SrZnO2 in Pnma, temperature: 300
functional: Boltzmann equation in the hybrid HSE06
direction-averaged lattice thermal conductivity κ_lat at 300 K from the HSE06 phonon BTE: 4.93 W/(m·K)
smallest principal value of the HSE06 BTE lattice thermal conductivity tensor at 300 K: 3.82 W/(m·K)
κ_L anisotropy (max/min) at 300 K from the HSE06 phonon BTE: 1.59
phonon ⟨Γ/ω⟩ at 300 K (HSE06, BTE): 2.85 %
relative coherence contribution to the lattice thermal conductivity at 300 K (BTE, HSE06): 6.71 %

SbBO4 in I41/amd, temperature: 300
functional: Boltzmann equation in the hybrid HSE06
direction-averaged lattice thermal conductivity κ_lat at 300 K from the HSE06 phonon BTE: 24.07 W/(m·K)
lowest principal lattice thermal conductivity κ_lat at T = 300 K with the HSE06 hybrid functional: 21.8 W/(m·K)
κ_L anisotropy (max/min) at 300 K from the HSE06 phonon BTE: 1.31
phonon ⟨Γ/ω⟩ at 300 K (HSE06, BTE): 0.94 %
relative coherence contribution to the lattice thermal conductivity at 300 K (BTE, HSE06): 1.95 %

MgFeGe(PO4)3 in R3c, rhombohedral, temperature: 300
functional: Boltzmann equation in the hybrid HSE06
remark: without scattering by spins
direction-averaged lattice thermal conductivity κ_lat at 300 K from the HSE06 phonon BTE: 3.48 W/(m·K)
lowest principal lattice thermal conductivity κ_lat at T = 300 K with the HSE06 hybrid functional: 3.30 W/(m·K)
κ_L anisotropy (max/min) at 300 K from the HSE06 phonon BTE: 1.10

magnesium cobaltite in Fd-3m, cubic, temperature: 300
functional: Boltzmann equation in the hybrid HSE06
direction-averaged lattice thermal conductivity κ_lat at 300 K from the HSE06 phonon BTE: 72.05 W/(m·K)
lowest principal lattice thermal conductivity κ_lat at T = 300 K with the HSE06 hybrid functional: 72.0 W/(m·K)
κ_L anisotropy (max/min) at 300 K from the HSE06 phonon BTE: 1.00
phonon ⟨Γ/ω⟩ at 300 K (HSE06, BTE): 0.38 %
relative coherence contribution to the lattice thermal conductivity at 300 K (BTE, HSE06): 1.46 %

calcite-type aluminium orthoborate, temperature: 300
functional: Boltzmann equation in the hybrid HSE06
direction-averaged lattice thermal conductivity κ_lat at 300 K from the HSE06 phonon BTE: 42.17 W/(m·K)
smallest principal value of the HSE06 BTE lattice thermal conductivity tensor at 300 K: 40.58 W/(m·K)
κ_L anisotropy (max/min) at 300 K from the HSE06 phonon BTE: 1.06
phonon ⟨Γ/ω⟩ at 300 K (HSE06, BTE): 0.60 %
relative coherence contribution to the lattice thermal conductivity at 300 K (BTE, HSE06): 1.00 %

GaAlO3 in R3c, rhombohedral, temperature: 300
functional: Boltzmann equation in the hybrid HSE06
direction-averaged lattice thermal conductivity κ_lat at 300 K from the HSE06 phonon BTE: 16.66 W/(m·K)
lowest principal lattice thermal conductivity κ_lat at T = 300 K with the HSE06 hybrid functional: 15.6 W/(m·K)
κ_L anisotropy (max/min) at 300 K from the HSE06 phonon BTE: 1.20
phonon ⟨Γ/ω⟩ at 300 K (HSE06, BTE): 1.31 %
relative coherence contribution to the lattice thermal conductivity at 300 K (BTE, HSE06): 2.70 %

HfB2O5 in P1, triclinic, temperature: 300
functional: Boltzmann equation in the hybrid HSE06
direction-averaged lattice thermal conductivity κ_lat at 300 K from the HSE06 phonon BTE: 20.96 W/(m·K)
lowest principal lattice thermal conductivity κ_lat at T = 300 K with the HSE06 hybrid functional: 17.7 W/(m·K)
κ_L anisotropy (max/min) at 300 K from the HSE06 phonon BTE: 1.35
phonon ⟨Γ/ω⟩ at 300 K (HSE06, BTE): 0.93 %
relative coherence contribution to the lattice thermal conductivity at 300 K (BTE, HSE06): 0.81 %

CdGa2SiP4 in I-42m, tetragonal, temperature: 300
functional: Boltzmann equation in the hybrid HSE06
direction-averaged lattice thermal conductivity κ_lat at 300 K from the HSE06 phonon BTE: 25.11 W/(m·K)
smallest principal value of the HSE06 BTE lattice thermal conductivity tensor at 300 K: 22.21 W/(m·K)
κ_L anisotropy (max/min) at 300 K from the HSE06 phonon BTE: 1.20
phonon ⟨Γ/ω⟩ at 300 K (HSE06, BTE): 0.64 %
relative coherence contribution to the lattice thermal conductivity at 300 K (BTE, HSE06): 0.26 %